crystal; symmetry; case; method; calculated band-gap energy [eV]; experiment
orthorhombic MgCN2; Pnma; -; PBEsol; 4.3; -
monoclinic B4NPAs2; Pm; -; r²SCAN; 0.3; -
InAlO3; Cmc21; -; HSE06+D3(BJ); 4.2; -
scheelite CaWO4; -; (001)-plane biaxial strain: +1.5%; HSE06; 5.7; -
Ta2V3Ni; R-3m; -; vdW-DF2; 0.0; -
hexagonal SrAg5; P6/mmm; -; LDA (VWN); 0.0; -
SnO; P213; -; SCAN0; 3.8; SnO (P4/nmm): band gap 0.7 eV
trigonal TiMoGeC3; P3m1; (0001)-plane biaxial strain: +1.6%; LAK; 0.0; -
triclinic ordered Na0.75Li0.25HSe; P1; -; EV93; 3.3; -
tetragonal As2O2Te; I4/mmm; -; PBEsol; 0.0; -
tetragonal BeCu2SiSe4; I-42m; -; PBEsol+U; 0.9; -
α-Zn2V2O7; C2/c; -; HSE06; 4.0; -